Simulation summary

HSE06 + spin-orbit coupling predicts that the AlAs0.125P0.75Sb0.125/Si0.125Ge0.75Sn0.125 interface, coherently strained to (110)-oriented GaAs (remark: this method failed a lab check: barrier for electrons) has a conduction-band edge of Si0.125Ge0.75Sn0.125 above that of AlAs0.125P0.75Sb0.125 of 0.131 eV. r²SCAN+rVV10 predicts that the Pnma Ca2Ge(011)/Cmcm Ta3N5(001) interface has a work of separation per unit area of 2.14 J m-2, a minimum interfacial distance of 2.30 angstrom and an interfacial dipole of -0.50 eV. HSE06 + spin-orbit coupling predicts that the In0.5625Al0.4375As/InP interface, coherently strained to (001)-oriented InP has a conduction-band edge of InP above that of In0.5625Al0.4375As of -0.139 eV, a valence-band edge of In0.5625Al0.4375As above that of InP of 0.230 eV, a theoretical Eg(In0.5625Al0.4375As) of 1.293 eV and a theoretical Eg(InP) of 1.384 eV. r²SCAN+rVV10 gives the Fm-3m Pt(110)/F-43m CuBr(110) interface (remark: this method failed a lab check: work of separation) a work of separation per unit area of 1.53 J m-2. r²SCAN+rVV10 predicts that the I-42d MgSiAs2(110)/I-42d AgGaSe2(110) interface, fit 2 has a work of separation per unit interface area of 0.76 J m-2, a minimum distance across the interface of 2.36 angstrom and an interfacial dipole of -0.19 eV. r²SCAN+rVV10 gives the I4/mcm Mo5Si3(100)/Ia-3 Sc2O3(100) interface a minimum interfacial distance of 2.02 angstrom and an interfacial dipole of 2.24 eV. r²SCAN+rVV10 with HSE06 band edges predicts that P3221 SiO2(10-10) on Pm-3m Sr3BiN(110) has a valence-band edge of SiO2 above that of Sr3BiN of -4.83 eV and a conduction-band edge of SiO2 above that of Sr3BiN of 2.31 eV. r²SCAN with HSE06 band edges predicts that the TaSi2–InGaAs2(110) interface (remark: this method failed a lab check: a barrier's change between two contacts on one III–V crystal; this method failed a lab check: a barrier's change between two nitrides or other such compounds on Si or Ge) has an n-type Schottky barrier height of -0.14 eV and a p-type Schottky barrier height of 0.66 eV. r2SCAN gives Ti5Si3 on O-terminated diamond(111) an interfacial energy per unit area (γ_int) of -5.30 J m-2. r²SCAN+rVV10 gives the Fd-3m Ag2MoO4(111)/R-3m Al4C3(0001) interface a work of separation per unit area of 1.40 J m-2, a minimum interfacial distance of 1.92 angstrom and an interfacial dipole of 0.14 eV. dielectric-dependent PBE0 gives amorphous La0.8Y0.2O1.09N0.27 on monolayer MoSe2 (remark: a learned potential made the glass; this method failed its lab check) a theoretical Eg of the dielectric of 3.286 eV. r²SCAN+rVV10 with HSE06 band edges gives the P63/mmc Ti2GaC(10-10)/C2/m Al2O3(100) interface (remark: this method failed a lab check: a barrier's change between two metals on one substrate) an n-type Schottky barrier height of 1.44 eV and a p-type Schottky barrier height of 5.20 eV. a dielectric-dependent hybrid + spin-orbit coupling predicts that the LaScO3/BiScO3 interface, coherently strained to (001)-oriented BiScO3 has a valence-band edge of LaScO3 above that of BiScO3 of -0.870 eV, a theoretical Eg(LaScO3) of 6.176 eV and a theoretical Eg(BiScO3) of 3.488 eV. r²SCAN+rVV10 with HSE06 band edges predicts that the Pm-3m Ni3Ge(100)/I-4 Cu2ZnSnS4(001) interface (remark: this method failed a lab check: a barrier's change between two metals on one substrate) has an n-type Schottky barrier height of 0.14 eV and a p-type Schottky barrier height of 1.19 eV. r²SCAN+rVV10 predicts that the rock salt-structured NaF(001)/Cr(110) interface has a separation between the metal and substrate slabs of 2.42 angstrom. r²SCAN+rVV10 gives the paratellurite-structured TeO2(100)/Pd(111) interface a separation between the metal and substrate slabs of 1.88 angstrom.